{"compound": "S substituting for Co at the Σ3 (112)[1-10] symmetric tilt grain boundary in fluorite CoSi2", "system": "0.96 solute atoms per nm²", "method": "r2SCAN", "remark": "not checked against measurements", "segregation energy relative to the equivalent site in bulk CoSi2 (negative if bound), most stable site [eV]": -0.54}